We ran r2SCAN on the (010) surface of Pd4BiAs3 (space group Imm2) (12.0 Å film) and found that its nearest-neighbor distance averaged over all atoms is 2.529 Å, its slab thickness d between the centres of the outermost atoms is 11.02 Å and its shortest interatomic distance d_min is 2.442 Å.
We ran PBEsol on Al2FeSc (space group P4/mmm, No. 123) and found that its electronic density of states near the Fermi level (within about 0.4 eV) is 0.931 states/eV per atom, its near-EF spin polarization is 8.09 % and its highest spin magnetic moment among all atomic sites is 0.244 μ_B.